Within PBEsol on HSE06 geometries, Va_N-Mn_Ga in GaN (charge 0, spin 5/2, about Cs symmetry, nucleus: Mn with 3 N at 2.06 Å, part of the defect and with the most spin) is found to have an integrated spin magnetization in the atom's Voronoi volume of 4.304 electrons.
Within r2SCAN on HSE06 geometries, P_Si-B_C in 4H-SiC (4H polytype, charge +1, spin 1/2, on the quasi-cubic site of C and the quasi-cubic site of Si, about C1 symmetry, nucleus: Si with 3 C at 1.87 to 1.90 Å and 1 B at 2.02 Å, 2.02 Å from the atom with the most spin) is found to have an integrated spin magnetization in the atom's Voronoi volume of 0.058 electrons.